Calculated properties

- Cl on O's site in amorphous InGaZnO4 of low density (5.53 g/cm³), at an O site originally bonded to Ga at 1.86 Å, Zn at 1.94 Å, In at 2.32 Å, In at 2.40 Å: hybrid DFT (HSE06) (remark: a learned potential made the glass; not checked against measurements; one site in one model; one of its charges may have a lower form; the ion has left its site, so it's more like an interstitial near a neutral vacancy; includes a lasting rearrangement of the glass; a lower form of another sort isn't counted) (+/-) thermodynamic transition level below the conduction band edge -0.25 eV
- CoCp2 adsorbed on Co/Si-terminated CoSi(100) precovered with 1.9 (Cp) per nm², 1.56 nm² cell: rev-vdW-DF2 adsorbate net charge from Bader charge analysis 0.22 e, Δφ on adsorption -0.80 eV, ω_max of the adsorbate (harmonic) 3154 cm^-1
- bixbyite In2O3 (space group No. 206), complex of substitutional Mg on the In site and a vacant In site, energetically preferred configuration in each charge state: DD-r2SCAN (remark: the supercell may bias an open shell's anisotropy; not checked against measurements) minimum principal component of the elastic dipole tensor for q = 0 (positive = expansive) -2.3 eV, intermediate eigenvalue of the elastic dipole tensor in charge state 0 (positive for lattice expansion) -1.2 eV, elastic dipole tensor, max. principal value (q = 0, > 0 for expansion) 4.4 eV
- monoclinic HfO2, complex of substitutional Ba on the Hf site and substitutional W on the Hf site, spin-1/2 center with charge +1 and roughly C1 symmetry: hybrid DFT (HSE06) (remark: a lower, rearranged state exists) total spin population on the Ba atoms 0.02 electrons, total spin population on the Hf atoms -0.03 electrons, total spin population on the O atoms 1.01 electrons, total spin population on the W atoms 0.00 electrons
- clean monoclinic ZrO2(001) surface, surface Zr atom (bonded to 6 O, and to S of the adsorbate; 1.1 Å below the adsorbate-free surface's top heavy atom) beside reacted EtSH (split into C2H5S (on Zr) and H (on O)), areal coverage of 0.93 per square nanometer: HSE06 ΔSCF on r2SCAN+rVV10 geometries (remark: its lab check passed, but had no case like this; the surface is metastable, as it has a lower form; its calibration, in a metal, may not carry over; other products may be lower; less sure for a transition metal in a compound) Zr 3d5/2 binding energy (referenced to the vacuum level of the adsorbate-free surface, calibrated to one measured line) 187.40 eV
- Rh (space group Fm-3m), Pt on Rh's site at the 1/2⟨110⟩ edge dislocation, Burgers vector 1/2⟨110⟩, line along ⟨112⟩, glide plane (111), one defect per 9.3 Å of line: DFT-PBEsol (remark: the same calculation in r2SCAN missed its lab check in other metals) defect–dislocation interaction energy, with attraction counted as positive 0.13 eV
- the reactant complex of the gas-phase protolysis Sc(N(CH3)2)3 + N2H4 → Sc(N(CH3)2)2(NH2NH) + HN(CH3)2, singlet: ωB97M-V//ωB97X-D3(BJ) (remark: not checked against measurements) 298 K enthalpy referenced to the isolated reactants -113.3 kJ/mol
- W (space group No. 223), B trapped at a vacancy, energetically most favorable W site: r2SCAN+rVV10 on rescaled r2SCAN geometries (remark: not checked against measurements) log10 of the vacancy concentration per host atom required to trap 50% of the B at 100 °C -44.9, log10 of the vacancy concentration per host atom required to trap 50% of the B at 400 °C -25.0, log10 of the vacancy concentration per host atom required to trap 50% of the B at 800 °C -15.7
- amorphous indium tin zinc oxide (In:Sn:Zn = 4:1:1 in atomic ratio) with interstitial hydrogen, 150-atom model no. 4: hybrid DFT (HSE06) (remark: a learned potential made the glass; not checked against measurements; the RPA puts such levels lower in energy) (+1/-1) transition level below the conduction band minimum (most stable site for each charge state, hydride only for charge -1) -1.37 eV
- individual Pt adatom at the Mg(0001) B-step with triangular microfacets: transition-state theory on r2SCAN+rVV10 (remark: this method missed its lab check on barriers; the adatom is metastable, as it's lower once it enters or rearranges the surface; the prefactor is assumed, and may be tenfold off) per-path rate constant for adatom hopping on the terrace at 25 °C 2.4e+08 s⁻¹, per-path rate constant for adatom hopping on the terrace at 100 °C 1.5e+09 s⁻¹, per-path rate constant for adatom hopping on the terrace at 250 °C 1.2e+10 s⁻¹, per-path rate constant for adatom hopping on the terrace at 400 °C 3.6e+10 s⁻¹
- a-In–Ga–Zn–O with cation ratio In:Ga:Zn = 2:1:2, Ga atom (bonded to 4 O and 1 H; to 4 O without the defect; 1.92 Å from the defect) at interstitial H (charge -1; as H on metal; nearest metals Ga at 1.6 Å, Ga at 1.9 Å, Zn at 3.1 Å, In at 3.1 Å and Ga at 3.4 Å): DFT (r2SCAN) (remark: not checked against measurements; a learned potential made the glass; usually not the lowest form at this charge; includes a lasting rearrangement of the glass; without the cell's charged background, about 0.2 eV higher per unit of positive charge; with the core hole its sign may differ) initial-state chemical shift of the Ga 1s binding energy from its mean in the defect-free film 0.12 eV, Ga 1s BE shift (initial state only, same atom, defective minus pristine) -0.02 eV
- alpha-Al2O3 (space group No. 167), complex of substitutional Y on the Al site and a vacant O site, N↑ − N↓ equivalent to 0 μB at q = +2 and 1 μB at q = +1, higher-lying local minimum at q = +1: HISS (remark: such values missed their lab check) E(q = +2, Req of q = +1) − E(q = +2, Req of q = +2) 1.57 eV, mean number of phonons emitted (Huang–Rhys factor) on relaxing in charge state +2 from the charge +1 geometry 24, 1D effective phonon energy ħΩ, charge +2, +2/+1 CCD 59 meV, E(q = +1, Req of q = +2) − E(q = +1, Req of q = +1) 1.54 eV, mean number of phonons emitted (Huang–Rhys factor) on relaxing in charge state +1 from the charge +2 geometry 23, 1D effective phonon energy ħΩ, charge +1, +2/+1 CCD 59 meV
- reaction HCOOH* → COOH* + H* on Ru(0001) precovered with 1.3 COD per nm², 1.59 nm² cell, cod: 1,5-cyclooctadiene: rev-vdW-DF2 (remark: this method missed its lab check on clean surfaces' barriers) reaction barrier measured from the adsorbed reactant 0.22 eV, activation barrier for the back reaction starting from separately adsorbed products 1.20 eV
- Si adatom on Fe2P-structured Pd2Si(11-20) with Pd termination, bulk-terminated, minimum-surface-energy termination: r2SCAN + transition-state theory with r2SCAN vibrations (remark: this method missed its lab check on pure metals' adatoms; the vibrations may not be converged with the k-points; a lower path may exist; no saddle was resolved above the path's highest minimum; the saddle point is unconfirmed; this ideal face wouldn't be stable in equilibrium; the crystal distorts easily, so it may depend on the cell; may be far off, as the crystal is nearly unstable; an unusually large prefactor, for which the harmonic approximation is untested) log10[Dd (cm²/s)] along [001] at T = 300 °C -7.4, log₁₀ δD (surface mass transport, cm³/s, 100 °C, along [001], stoichiometric) -29.3, log₁₀ δD (surface mass transport, cm³/s, 300 °C, along [001], stoichiometric) -23.6, log₁₀ δD (surface mass transport, cm³/s, 400 °C, along [001], stoichiometric) -22.1
- ordered Hf0.5Zr0.5O2 (space group No. 7), complex of substitutional Sr on the Hf site and substitutional Ti on the Hf site, polar orthorhombic phase, Hf and Zr in alternate (001) planes, charge -1, spin 1/2, about C1 symmetry, nucleus: O with 1 O at 2.07 Å, 2 Zr at 2.15 to 2.40 Å and 2 Hf at 2.16 to 2.27 Å, 2.07 Å from the atom with the most spin: hybrid DFT (HSE06) (remark: this charge is never the stable one) integrated p spin density inside the atomic PAW sphere 0.314 electrons
- reaction Ti(CH3CH(CH3)O)4* → Ti(CH3CH(CH2)O)(CH3CH(CH3)O)3* + H* on Si/Ti-terminated C54-TiSi2(131) (axes a < b < c): r2SCAN+rVV10//rev-vdW-DF2 (remark: this method puts whole depositions too far uphill) energy of reaction with all species adsorbed separately 0.14 eV
- TiAl (space group P4/mmm), Ar migration by the interstitial mechanism, in the fastest direction, within the (001) plane, under 1 bar of Ar, as if the solution stayed dilute and no compound formed: PBEsol + harmonic transition-state theory on rescaled r2SCAN geometries and vibrations (remark: not checked against measurements; run without spin, though r2SCAN would give the crystal moments; reaching this path from the most stable site may cost more) log10 permeability in atoms/(m·s) at 100 °C -107.1, log10 permeability in atoms/(m·s) at 400 °C -52.2, log10 permeability in atoms/(m·s) at 800 °C -26.7
- beta-Si3N4, complex of substitutional Al on the Si site and a Si antisite on the N site, energetically preferred configuration in each charge state: DFT (r2SCAN) (remark: the pair may not be bound; not checked against measurements) charge-state -2 relaxation volume, Fermi level pinned to the valence band edge 15.3 Å³, defect relaxation volume in charge state -2 at EF = E_CBM 10.6 Å³, ∂E^f/∂ε_biax, (001) plane, tensile ε > 0, q = -2, EF = VBM -248 meV/%, strain sensitivity of the defect formation energy under [100] uniaxial tensile stress, signed minimum over orientations (q = -2, Fermi level at VBM) -170 meV/%, max. dE_f/dε over orientations (uniaxial stress ∥ [100], tensile ε > 0, q = -2, EF = E_VBM) 31 meV/%
- amorphous In-Zn mixed oxide with a molar In-to-Zn ratio of 1:1, O atom (bonded to 4 In; 2.89 Å from the defect) at an O vacancy (charge 0; the missing O was bonded to 4 In; nearest metals In at 1.4 Å, In at 2.0 Å, In at 2.4 Å, In at 2.5 Å and Zn at 3.3 Å): DFT (r2SCAN) (remark: such values missed their lab check; a learned potential made the glass) ¹⁷O C_Q 3.04 MHz, quadrupolar asymmetry 0.80
- zinc-blende SiC, substitutional Au on the Si site, energetically preferred configuration in each charge state: hybrid DFT (HSE06) (remark: the spin is unsure; not checked against measurements) relaxation volume in charge state 0 8.6 Å³, rate of change of formation energy with (001) in-plane biaxial tensile strain at charge 0 -165 meV/%, slope of defect formation energy vs. axial tensile strain, uniaxial stress in the [110] direction, q = 0 -87 meV/%
- reaction Sc(CH3NC(CH3)NCH2)Cp2* → ScCp2* + CH3NC(CH3)NCH2* on Sc/Si-terminated ScSi(010) (axes c < a < b): harmonic transition-state theory on r2SCAN+rVV10//rev-vdW-DF2 (remark: the same calculation in rev-vdW-DF2 missed its lab check on barriers; only an estimate, as no saddle converged) log10 of the reverse rate constant in s⁻¹ at 300 °C, per site at unit coverages 4.7
- Q³ α-cristobalite SiO2(101) surface (4.9 SiOH nm⁻²), band of the Si-O stretch of OH bonded to Al and Si (one mode per cell) at the reacting site before the step Al-O-H* + Hf(NMe2)4 → Al-O-Hf(NMe2)3* + HNMe2 (earlier: AlMe3 monomer binds at O-H and loses Me as CH4, then H2O replaces the grafted group's Me with OH, releasing CH4 (twice)), 1.6 nm² surface cell: DFT-PBEsol (remark: not checked against measurements; less sure, as it couples to atoms that were held; rough, from few k-points) in-plane IR intensity per cell (x + y) 480 km/mol
- anatase TiO2 (space group No. 141), substitutional Ni on the Ti site, charge +1, spin 1/2, about Cs symmetry, nucleus: O with 1 Ni at 1.84 Å and 2 Ti at 2.17 to 2.39 Å, with the most spin: PBEsol on HSE06 geometries (remark: a lower, rearranged state exists) isotropic ¹⁷O hyperfine constant A_iso -28.6 MHz, anisotropic ¹⁷O hyperfine coupling constant b (A∥ = a + 2b) -102 MHz, eQV_zz/h at the ¹⁷O nucleus -7.81 MHz, atomic spin population (Voronoi partitioning) 0.712 electrons
- (110) face of bare tantalum, ordered monolayer of the sulfonic acid C4H10O3S (R-SO3H → RSO3* + ½ H2, R = butyl): rev-vdW-DF2 (remark: not checked against measurements; a small difference, which magnifies errors) ΔE per added molecule (3.72 → 4.35 molecules/nm², ΔE < 0 favorable) -2.6 eV, ΔE per added molecule (4.35 → 5.21 molecules/nm², ΔE < 0 favorable) -2.2 eV
- borophosphosilicate glass with three B and two P to 14 Si (modelled as Si28B6P4O75), reaction Si-O + H2S → Si-SH + H-O of one molecule with one Si-O bond, at one 1.62 Å bond picked as typical, with the attacked Si bonded to 4 O, and the leaving O to 2 Si at an angle of 136° to the bond: r2SCAN on r2SCAN+rVV10 geometries (remark: not checked against measurements; the glass is a bond-switching model) E(pre-reaction complex) − E(empty glass) − E(free molecule) 0.86 eV
- a-In–Ga–Zn–O with cation ratio In:Ga:Zn = 1:1:4, Zn atom (bonded to 5 O at 1.96 to 2.27 Å), quenched, defect-free, sample ID 5: r2SCAN with semicore states (remark: such values missed their lab check; a learned potential made the glass) QCC C_Q for Zn-67 -17.5 MHz
- w-AlN, substitutional Ag on the Al site, charge 0, spin 1, about C1 symmetry, nucleus: N with 3 Al at 1.87 to 1.89 Å and 1 Ag at 2.17 Å, with the most spin: PBEsol on HSE06 geometries a_iso(¹⁴N) 6.89 MHz, axial part b of the ¹⁴N hyperfine interaction (A∥ = a_iso + 2b) 8.88 MHz, e²Qq/h (¹⁴N) 3.45 MHz, atomic spin population (Voronoi partitioning) 0.388 electrons
- Si vacancy with added 4 H near the interface of HfO2/SiO2 on Si(001), 3.0 Å below the upper SiO2/Si(001) interface (interface 1), in the Si: HISS (remark: one site in one model; shallow levels aren't counted) stable charge state throughout the Si band gap 0.00 e
- ZrO2:(Y,V) in the polar Pca2₁ phase, on 6.25% and 6.25% of cation sites respectively, unstressed, one Zr28Y2V2O64 special quasi-random structure, single-domain, long axis labelled 1, positive 3 along the polarization relative to the fluorite parent phase: DFT (r2SCAN) (remark: not checked against measurements; the polar phase is strongly distorted; uncertain, as one strain is very soft) piezoelectric strain constant d31 3.9 pm/V, piezoelectric strain constant d32 -17.2 pm/V, piezoelectric strain constant d15 -18.4 pm/V, piezoelectric strain constant d24 19.3 pm/V
- nitrogen vacancy (V_N) in the vicinity of the SiO2/GaN(1-100) interface, 3.3 Å into the GaN from interface 1, at a site bonded to 4 Ga, Fermi level at the VBM of GaN, against N2 molecules: DFT (r2SCAN) (remark: one site in one model; not checked against measurements) formation energy, charge state +3 1.22 eV, formation energy, charge state +2 1.24 eV, formation energy, charge state +1 1.25 eV, formation energy, charge state 0 3.64 eV, formation energy, charge state -1 6.15 eV
- amorphous In-Ga-Zn oxide (In:Ga:Zn = 10:1:1), In atom (bonded to 6 O; 3.74 Å from the defect) at an O vacancy holding one H (charge -1; as H on metal; the missing O was bonded to 4 In; nearest metals In at 1.7 Å, In at 1.9 Å, In at 2.6 Å, In at 2.6 Å and In at 4.0 Å): LAK on r2SCAN geometries (remark: such values missed their lab check, which had only other elements; a learned potential made the glass; it may ionize in a larger cell; metals trap two of the electrons, and in HSE06 such forms are almost never as stable as charge +1) nuclear quadrupole interaction constant C_Q(¹¹⁵In) 161 MHz
- polar orthorhombic (Pca21) HfO2 with Nd on 6.25% of the cation sites and compensating vacancies on 1.56% of the O sites, (111) film at +2% biaxial strain, one quasi-random Hf30Nd2O63 cell, uniform polarization reversal with the polar and spacer layers swapping roles: DFT (r2SCAN) (remark: not checked against measurements) E_reversed − E_initial (dopants fixed in place) 11.2 meV per formula unit, half of the polarisation reversal 2P_s along the c-axis 38.2 μC/cm²